Compound & System & Method & Remark & Mean phonon relaxation rate due to defect scattering at 2 THz [ns⁻¹] & Mean phonon relaxation rate due to defect scattering at 3 THz [ns⁻¹] & Mean phonon relaxation rate due to defect scattering at 4 THz [ns⁻¹] & Mean phonon relaxation rate due to defect scattering at 6 THz [ns⁻¹] & Mean phonon relaxation rate due to defect scattering at 8 THz [ns⁻¹] & Mean phonon relaxation rate due to defect scattering at 12 THz [ns⁻¹] \\
\hline
4H-SiC & ruthenium substitutional on silicon, 4H polytype, hexagonal (h) Si site, neutral, 1e20 defects/cm³ & HSE06 (partly with r²SCAN force constants) + T-matrix and Boltzmann transport & the same calculation in r2SCAN missed its lab check; from a small supercell, whose images affect the defect strongly & 0.83 & 9.2 & 200 & 110 & 65 & 76 \\